Calculated properties

| crystal | system | method | remark | result |
|---|---|---|---|---|
| gaseous Si(iPr)F2 | name: difluoro(isopropyl)silicon | binary-encounter-Bethe (BEB) theory on G0W0 levels//ωB97X-D3(BJ) | this method missed its lab check | peak total electron-impact ionization cross section 13.4 Å² |
| gaseous TiI2 | name: titanium diiodide | binary-encounter-Bethe (BEB) theory on G0W0 levels//ωB97X-D3(BJ) | not checked against measurements | peak total electron-impact ionization cross section 15.2 Å²; electron energy at the peak of the ionization cross section 54 eV |
| gaseous Rh(SiH3)(CO)4 | name: tetracarbonyl(silyl)rhodium | binary-encounter-Bethe (BEB) theory on G0W0 levels//ωB97X-D3(BJ) | not checked against measurements | peak total electron-impact ionization cross section 21.8 Å²; electron energy at the peak of the ionization cross section 84 eV |
| gaseous SiH2(NEtMe) | name: (ethylmethylamido)dihydridosilicon | binary-encounter-Bethe (BEB) theory on Hartree-Fock orbitals with an ωB97M-V threshold | this method missed its lab check | peak total electron-impact ionization cross section 14.3 Å² |
| gaseous As(OEt) | name: ethoxoarsenic | binary-encounter-Bethe (BEB) theory on G0W0 levels//ωB97X-D3(BJ) | this method missed its lab check | peak total electron-impact ionization cross section 11.6 Å² |
| gaseous cod | name: 1,5-cyclooctadiene | binary-encounter-Bethe (BEB) theory on G0W0 levels//ωB97X-D3(BJ) | this method missed its lab check | peak total electron-impact ionization cross section 21.3 Å² |
| gaseous NMe | name: methylnitrogen | binary-encounter-Bethe (BEB) theory on G0W0 levels//ωB97X-D3(BJ) | this method missed its lab check | peak total electron-impact ionization cross section 4.81 Å² |
| gaseous Si(OSiH3) | name: (siloxo)silicon | binary-encounter-Bethe (BEB) theory on G0W0 levels//ωB97X-D3(BJ) | this method missed its lab check | peak total electron-impact ionization cross section 9.56 Å² |
| gaseous ZnEtPh | name: ethyl(phenyl)zinc | binary-encounter-Bethe (BEB) theory on G0W0 levels//ωB97X-D3(BJ) | this method missed its lab check | peak total electron-impact ionization cross section 23.4 Å² |
| gaseous GaH3 | name: gallium trihydride | binary-encounter-Bethe (BEB) theory on G0W0 levels//ωB97X-D3(BJ) | this method missed its lab check | peak total electron-impact ionization cross section 4.57 Å² |
| gaseous SnF3 | name: tin trifluoride | binary-encounter-Bethe (BEB) theory on G0W0 levels//ωB97X-D3(BJ) | this method missed its lab check | peak total electron-impact ionization cross section 6.80 Å² |
| gaseous InMe(nBu) | name: butyl(methyl)indium | binary-encounter-Bethe (BEB) theory on G0W0 levels//ωB97X-D3(BJ) | this method missed its lab check | peak total electron-impact ionization cross section 20.4 Å² |
| gaseous Co(NH2)(iPr-amd) | name: amido(N,N'-diisopropylacetamidinato)cobalt | binary-encounter-Bethe (BEB) theory on Hartree-Fock orbitals with an ωB97M-V threshold | not checked against measurements; its ionization threshold is unsure | peak total electron-impact ionization cross section 29.2 Å²; electron energy at the peak of the ionization cross section 82 eV |
| gaseous ScI | name: scandium monoiodide | binary-encounter-Bethe (BEB) theory on G0W0 levels//ωB97X-D3(BJ) | not checked against measurements; a ground state's spin is unsure | peak total electron-impact ionization cross section 11.4 Å²; electron energy at the peak of the ionization cross section 48 eV |
| gaseous OsO3F2 | name: difluorotrioxoosmium | binary-encounter-Bethe (BEB) theory on G0W0 levels//ωB97X-D3(BJ) | not checked against measurements | peak total electron-impact ionization cross section 10.8 Å²; electron energy at the peak of the ionization cross section 107 eV |
| gaseous W(CO)4(NMe3) | name: tetracarbonyl(trimethylamine)tungsten | binary-encounter-Bethe (BEB) theory on Hartree-Fock orbitals with an ωB97M-V threshold | not checked against measurements | peak total electron-impact ionization cross section 26.1 Å²; electron energy at the peak of the ionization cross section 83 eV |
| gaseous Ga(NH3) | name: amminegallium | binary-encounter-Bethe (BEB) theory on G0W0 levels//ωB97X-D3(BJ) | this method missed its lab check | peak total electron-impact ionization cross section 8.33 Å² |
| gaseous ClNO2 | name: nitryl chloride | binary-encounter-Bethe (BEB) theory on G0W0 levels//ωB97X-D3(BJ) | this method missed its lab check | peak total electron-impact ionization cross section 7.52 Å² |
| gaseous NS | name: nitrogen monosulfide | binary-encounter-Bethe (BEB) theory on G0W0 levels//ωB97X-D3(BJ) | this method missed its lab check | peak total electron-impact ionization cross section 5.01 Å² |
| gaseous AlCl3 | name: aluminium trichloride | binary-encounter-Bethe (BEB) theory on Hartree-Fock orbitals with an ωB97M-V threshold | this method missed its lab check | peak total electron-impact ionization cross section 11.3 Å² |
| gaseous ReMe | name: methylrhenium | binary-encounter-Bethe (BEB) theory on G0W0 levels//ωB97X-D3(BJ) | not checked against measurements | peak total electron-impact ionization cross section 10.9 Å²; electron energy at the peak of the ionization cross section 60 eV |
| gaseous IrCl2Br2 | name: dibromodichloroiridium | binary-encounter-Bethe (BEB) theory on G0W0 levels//ωB97X-D3(BJ) | not checked against measurements; a ground state's spin is unsure | peak total electron-impact ionization cross section 21.3 Å²; electron energy at the peak of the ionization cross section 66 eV |
| gaseous InH2(SMe) | name: dihydrido(methanethiolato)indium | binary-encounter-Bethe (BEB) theory on Hartree-Fock orbitals with an ωB97M-V threshold | this method missed its lab check | peak total electron-impact ionization cross section 11.6 Å² |
| gaseous AsMe2(NEt2) | name: (diethylamino)dimethylarsine | binary-encounter-Bethe (BEB) theory on G0W0 levels//ωB97X-D3(BJ) | this method missed its lab check | peak total electron-impact ionization cross section 25.4 Å² |